Computed values

AlMoNb₂ in No. 40 was studied in PET-MAD-S 1.6 (machine-learned potential) (remark: without LO-TO splitting), where its ω_max(Γ) equals 316 cm^-1. Within HSE06, InSc₂CuN in No. 123 is found to have an atomic volume of 16 Å3/atom. NbTa₂N₃ in No. 190 was studied in WC, where its near-Fermi-level density of states (DOS, window half-width ≈ 0.4 eV) equals 0.122 states/eV per atom. Within HISS, Ga2Al2PN3 in Pmm2 is found to have a calculated bandgap energy of 1.0 eV. Al₂GaIn₃N₆ in No. 156 (+1.2% (0001) biaxial strain) was studied in HSE06, where its atomic volume equals 13 Å3/atom. HfPd2Si2 in I4/mmm was studied in LDA, where its atomic volume equals 15 Å3/atom. Within PBEsol, SnLa₂CaO₆ in No. 146 is found to have a Debye temperature from elastic constants of 400.0 K. Within r2SCAN, GaAgSc in No. 187 (+0.75% axial strain in the [1-100] direction) is found to have a near-Fermi-level density of states (DOS, window half-width ≈ 0.2 eV) of 0.687 states/eV per atom, a Fermi velocity averaged over the Fermi surface of 4.372 10⁵ m/s, an elastic strain energy of 0.500 meV atom⁻¹ and an axial stress under uniaxial loading (tensile positive) of 1.143 GPa. Within r2SCAN, Na₃K₃Sb₂AsH₃ in No. 146 is found to have a crystallographic density Dx of 2.533 g/cm³, an average nearest-neighbor distance of 2.342 Å, a lattice parameter a of 9.174 Å, a cell length c of 13.70 Å, a ⟨dNN⟩ for Sb of 1.742 Å and a ⟨dNN⟩ for As of 1.545 Å. Within rSCAN, MoNbZrN₃ in No. 182 is found to have a near-Fermi-level density of states (DOS, window half-width ≈ 0.4 eV) of 0.303 states/eV per atom. Within MACE-MPA-0 (machine-learned potential), VZrTa₂N₄ in No. 99 (remark: not the ground state) is found to have an isotropic shear modulus μ (Hill approximation) of 100.2 GPa, a Young's modulus (Voigt–Reuss–Hill average) of 270.7 GPa, an elastic constant C11 of 451.1 GPa, an elastic constant C12 of 292.6 GPa, an elastic constant C13 of 204.7 GPa and an elastic constant C33 of 440.6 GPa. LiScS₂ in No. 156 was studied in r2SCAN, where its calculated direct gap Eg,dir equals 2.905 eV. ZnHgCd₂Te₂SeS in No. 25 was studied in PBEsol, where its atomic volume equals 29 Å3/atom. Within r2SCAN, SnZnP₂ in No. 160 is found to have a crystallographic density Dx of 4.512 g/cm³, an average nearest-neighbor distance of 2.414 Å, a lattice parameter a of 4.001 Å, a cell length c of 19.60 Å and an average nearest-neighbor distance at the 4-coordinate P site of 2.464 Å. As measured, SnZnP2 (chalcopyrite, I-42d) has a density of 4.53 g/cm³ (from lattice constants). MgGeP2 in I-42d was studied in PBEsol (remark: doubtful), where its average ε∞ equals 9.747 and its directionally averaged long-wavelength refractive index equals 3.122. NaAgFeBr4 in P2/m was studied in HISS, where its atomic volume equals 28 Å3/atom.